First-principles data

HfMn2Ga5 [I4/mmm] | DFT-r2SCAN (remark: metallic, and in good metals electrons carry most of the heat) | bulk over shear modulus: 1.44 | longitudinal sound speed: 4.70 km/s | transverse sound speed: 2.82 km/s | mean sound speed: 3.12 km/s | Debye temperature: 374 K | minimum lattice thermal conductivity: 0.93 W/(m K)
C17H18O2 [P21] | r2SCAN+rVV10 | electrons per atom (filled shells, C 2p): 2.8 | band centre from the valence band top (filled shells, C 2p): -4.47 eV | electrons per atom (filled shells, H 1s): 0.7 | band centre from the valence band top (filled shells, H 1s): -4.97 eV | electrons per atom (filled shells, O 2p): 4.6 | band centre from the valence band top (filled shells, O 2p): -3.24 eV
C10H8I2N2Zn [C2/c] | r2SCAN+rVV10 | energy above hull: 187 meV/atom | cohesive energy: 4.88 eV/atom | density: 2.49 g/cm³ | formation energy with spin-orbit coupling: -0.101 eV/atom
Sc6SbAs3S2 [C2/m] | DFT-r2SCAN | quadrupole coupling size (S): 1.05 MHz | highest NQR line (S): 0.588 MHz
Sr6InSi2 [Immm] | DFT-r2SCAN | electrons outside the atoms per formula unit: 0.64
HfTa2Cr8Al [P3m1] | DFT-r2SCAN | absorption of a small sphere in water (400 to 700 nm): 8.8 μm²/μm³ | absorption of a small sphere in water (700 to 1350 nm): 3.0 μm²/μm³
In4GeSb2Po [I-42m] | r2SCAN+rVV10 | quadrupole coupling size (Ge): 4.04 MHz | highest NQR line (Ge): 0.674 MHz | field gradient Vzz (Sb): 0.57 ×10²¹ V/m² | field gradient's asymmetry (Sb): 0.00 | quadrupole coupling size (Sb): 7.50 MHz | highest NQR line (Sb): 2.25 MHz
Y4Ir3Au [P4/mmm] | DFT-r2SCAN | density: 11.3 g/cm³
C16H12O [P-1] | r2SCAN+rVV10 | elastic constant (C44): 2.5 GPa | elastic constant (C55): 6.2 GPa | elastic constant (C66): 7.0 GPa | elastic constant (C14): 0.9 GPa | elastic constant (C15): 0.4 GPa | elastic constant (C16): -0.3 GPa
YFe3Ge2 [C2/m] | DFT-r2SCAN | mean Bader basin volume (Y): 15.8 Å³ | mean Bader basin volume (Fe): 12.9 Å³ | mean Bader basin volume (Ge): 20.5 Å³
C4H8Cl2NpO3 [C2/c] | DFT-HSE06 | sizes of the largest moments within atomic spheres (Np): 0.79 μB
AuPS2 [Cm] | r2SCAN+rVV10 | shear modulus: 21.2 GPa | Young's modulus: 53.2 GPa | Poisson ratio: 0.26 | density: 5.60 g/cm³ | hydrostatic bulk modulus: 28.7 GPa | universal anisotropy index: 3.5
La6MgAl5 [Cmmm] | DFT-r2SCAN | states at the Fermi level per eV per atom of its element (La 5d): 0.64 | states at the Fermi level per eV per atom of its element (La 4f): 0.081 | states at the Fermi level per eV per atom of its element (Al 3p): 0.28
BaPd6Ge4 [P-6m2] | DFT-r2SCAN | mean Bader basin volume (Ba): 22.9 Å³ | mean Bader basin volume (Pd): 17.7 Å³ | mean Bader basin volume (Ge): 15.4 Å³
LaPtGa2Al4 [P4/mmm] | DFT-r2SCAN | quadrupole coupling size (Ga): 4.03 MHz | highest NQR line (Ga): 2.02 MHz | field gradient Vzz (Al): 2.61 ×10²¹ V/m² | field gradient's asymmetry (Al): 0.34 | quadrupole coupling size (Al): 9.26 MHz | highest NQR line (Al): 2.72 MHz
MgZrRhIr [F-43m] | DFT-r2SCAN | interband ε2 (3 eV): 13 | interband ε2 (5 eV): 13
Ca2AgFeO3Se [P4/nmm] | DFT-r2SCAN | mean Bader basin volume (Ag): 17.7 Å³ | mean Bader basin volume (Ca): 12.4 Å³ | mean Bader basin volume (Fe): 8.0 Å³ | mean Bader basin volume (O): 14.1 Å³ | mean Bader basin volume (Se): 27.7 Å³
Sc6As5Te [C2/m] | DFT-r2SCAN | colour CIELAB (L*): 70 | colour CIELAB (a*): -1 | colour CIELAB (b*): 0.00 | colour CIELAB (C*): 1
Sr2Au5Al [I4mm] | DFT-r2SCAN | quadrupole coupling size (Al): 5.50 MHz | highest NQR line (Al): 1.65 MHz
BaGaPO [P3m1] | r2SCAN shifted to the HSE06 gap | calculated onset above band gap: 0.06 eV | onset of direct absorption at 10 per μm: 2.74 eV | direct absorption at 589 nm: 0.00 per μm | efficiency of an ideal solar cell 0.5 μm thick by direct absorption: 12.9 %
C14H34CuN4O18S2 [P-1] | r2SCAN+rVV10 | formation energy: -0.70 eV per atom
K3(B12H12)I [R-3m] | DFT-r2SCAN | calculated least direct gap with spin-orbit coupling: 5.12 eV
BaYCuCoO5 [P4mm] | r2SCAN+U | shear modulus: 63.7 GPa | Young's modulus: 163 GPa | Poisson ratio: 0.28 | density: 6.25 g/cm³ | hydrostatic bulk modulus: 111 GPa | universal anisotropy index: 1.2
Ti2PdAl [Cmmm] | DFT-r2SCAN | states at the Fermi level per eV per atom of its element (Ti 3d): 0.85 | states at the Fermi level per eV per atom of its element (Pd 4d): 0.34 | states at the Fermi level per eV per atom of its element (Al 3p): 0.21